DFT results

When Ag2Au3Al2 (space group C2/m) is calculated with DFT-r2SCAN, the plasma frequency is 6.51 eV, the rms Fermi velocity is 10.6 ×10⁵ m/s, the resistivity times mean free path is 12.7 ×10⁻¹⁶ Ω m², the lowest plasma frequency is 5.98 eV, the highest plasma frequency is 6.80 eV and the resistivity times mean free path along best axis is 11.8 ×10⁻¹⁶ Ω m².
When Ca2Cu2Au (space group C2/m) is calculated with DFT-r2SCAN, the plasma frequency is 3.91 eV, the rms Fermi velocity is 5.43 ×10⁵ m/s, the resistivity times mean free path is 19.0 ×10⁻¹⁶ Ω m², the lowest plasma frequency is 3.42 eV, the highest plasma frequency is 4.21 eV and the resistivity times mean free path along best axis is 16.8 ×10⁻¹⁶ Ω m².